With PBEsol, we obtain for Ag diffusion in bulk hcp Ru (remark: the same calculation in r2SCAN missed its lab check) an energy of the substitutional Ag above the most stable state of Ag there of 0.00 eV and an energy of the pair of substitutional Ag and a vacancy on Ru sites above the most stable state of Ag there of 2.66 eV.
With PBEsol, we obtain for Ag diffusion along the Cu(111)/N-terminated TiN(111) coincidence interface (coincidence-site match of 4:3 surface cells, θ = 30°, TiN strain -2.4%, -2.4%) (remark: the same calculation in r2SCAN missed its lab check; an idealized interface) an energy of the substitutional Ag above the most stable state of Ag there of 0.00 eV and an energy of the pair of substitutional Ag and a vacancy on Cu sites above the most stable state of Ag there of 0.31 eV.